Simulation summary

Calculations on the recoil ejection of H3O from the surface of monoclinic HfO2(-111), initially bare, with 10.7 HBr per nm² added (0 K, 1.31 nm² cell, one trajectory, 6.125 eV kick of H3O as one unit along the outward surface normal, not covalently bound, O 1.57 Å beneath the topmost atom) with r2SCAN molecular dynamics yield a ΔPE at 6.71 fs of 0.28 eV, a ΔPE at 13.71 fs of 0.72 eV, a ΔPE at 20.67 fs of 0.79 eV, a ΔPE at 27.59 fs of 0.81 eV, a ΔPE at 34.38 fs of 1.05 eV and a ΔPE at 42.41 fs of 1.67 eV.